First-principles data

A neutral Cd antisite on the Zn site in Zn2CdSTe2 (C222) (24-atom supercell, elemental reference states) was studied in PET-MAD-S 1.6 (machine-learned potential), where its formation energy equals -0.02 eV.
Within r²SCAN+SOC, the (110) PdRuAs surface (F-43m) (10.1 Å slab) is found to have a density of states within about 0.2 eV of the Fermi level of 0.579 states/eV per atom.
A B dopant on a C site (next to 3 Nb and 3 Ta) in TaNb2VC4 (R-3m) (substitution level 1/16) was studied in PBEsol (remark: doubtful: the cell isn't fully relaxed), where its density of states within about 0.4 eV of the Fermi level equals 0.409 states/eV per atom.
Within PBEsol, a C dopant on a B site in a sheet of BSe (substitution level 1/32) is found to have a substitution energy of 3.24 eV.